First-principles data

* TlSnGaF6 (space group P3): DFT-LDA hole mass (harmonic mean over directions) 1.911 m_e
* Cr3Ge5Se2Te6 (space group Cm): PBEsol+DMFT theoretical band gap 0.00 eV
* LiO4Cl (space group P42/nmc): GGA-PBEsol (remark: without LO-TO splitting) highest zone-center phonon frequency 1104 cm⁻¹
* Ta4Mo3 (space group C2/m): EAM (force field) volume 16.9 Å³ per atom